DFT results

crystal  system  functional  isotropic ¹⁷O hyperfine coupling a [MHz]  axial ¹⁷O hyperfine coupling b (A∥ = a + 2b) [MHz]  quadrupole coupling eQVzz/h of ¹⁷O [MHz]  net spin on the atom (in its Voronoi cell) [electrons]
monoclinic hafnia  substitutional Cr impurity at the Hf site (CrHf), charge 0, spin 1, about C1 symmetry, nucleus: O with 1 Cr at 1.80 Å and 2 Hf at 2.14 to 2.18 Å, 1.8 Å from the atom with the most spin  DD-PBE0 on HSE06 geometries  5.58  -6.20  -3.16  -0.033
low quartz (silicon dioxide)  Ge-C pair (GeSi–CO), charge -1, spin 1/2, about C1 symmetry, nucleus: O with 2 Si at 1.59 to 1.63 Å, 2.76 Å from the atom with the most spin  DD-PBE0 on HSE06 geometries  -6.28  -1.24  -5.24  0.007